DFT results

Q: What does r2SCAN give for the (10-11) LaBN2 surface in No. 167?
A: The surface energy is 1.2 J/m^2.

Task: estimate the r²SCAN+rVV10 result for K2LiAlAs2 in No. 115.
Answer: G 22 GPa and Young's modulus E 55 GPa

Task: estimate the r²SCAN+rVV10 result for MgCdSi2P4 in No. 7.
Answer: E_form -0.4 eV per atom

Q: What does r2SCAN give for a H interstitial defect in fluorite-type AuIn2 (remark: in a cell of 12 atoms)?
A: The binding energy Eb of one inserted H atom is -0.94 eV and the change in cell volume induced by one extra hydrogen atom is 8.8 Å^3.

Task: estimate the HSE06 result for YMn11Ge11O33(BO3) in No. 1.
Answer: D_calc 4.79 g/cm^3

Task: estimate the r2SCAN result for LiSi6N4 in P1.
Answer: cell volume per atom 13 Å³ per atom

Task: estimate the r2SCAN result for ThCr2Si2-type GdIr2Si2.
Answer: bulk modulus B0 184 GPa

Q: What does r2SCAN give for BaMgGe in P4/nmm (elements: metals)?
A: The lowest energy change on exchanging the positions of two dissimilar atoms is 2.98 eV.

Q: What does r2SCAN give for the (30-1) surface plane of FrRb11(OCN)11(SeCN) in No. 1?
A: The surface energy is 0.2 J/m^2.

Task: estimate the r2SCAN result for Rb2Ir3O8 in No. 166.
Answer: bulk modulus B0 73 GPa

Q: What does r2SCAN give for BeThN2 in No. 14?
A: The bulk modulus B0 is 139 GPa.

Q: What does HSE06 give for LuCuMg2W4O16 in No. 13?
A: The calculated Eg is 2.4 eV.

Task: estimate the PBEsol result for Zr7C6 in R-3.
Answer: E_form -0.9 eV per atom

Task: estimate the HSE06, as a correction to r²SCAN+rVV10 result for the (102) NaCu3Zn2Sn2Se8 surface in No. 81 (against: TiO2) (remark: from the mean of two faces 0.3 eV apart; a learned potential puts a cut that couldn't be used 0.07 J/m² lower).
Answer: IP_HSE06 5.60 eV and HSE06 electron affinity 4.52 eV

Task: estimate the HSE06 result for Ga2Al4O9 in C2/c.
Answer: E_form -2.7 eV per atom

Task: estimate the r2SCAN result for ScHfPd2 in No. 225.
Answer: cell volume per atom 18 Å³ per atom